{"compound": "rhombohedral CaAuBi", "space_group": "R3m, no. 160", "method": "r2SCAN+rVV10", "interband part of Im ε(ω) at a photon energy of 3 eV": 15, "interband part of Im ε(ω) at a photon energy of 5 eV": 6.8}